Ni<sub>2</sub>RuPtAl<sub>4</sub> (R-3m, rhombohedral) by DFT (r2SCAN) -> imaginary part of the dielectric constant due to interband transitions at 3 eV 9.4, imaginary part of the dielectric constant due to interband transitions at 5 eV 6.7
HfCu<sub>7</sub>Al<sub>5</sub> (Imm2, orthorhombic) by DFT (r2SCAN) -> shortest Cu–Cu distance 2.43 Å, minimum copper–aluminum bond distance d<sub>min</sub> 2.47 Å, minimum hafnium–aluminum bond distance d<sub>min</sub> 2.87 Å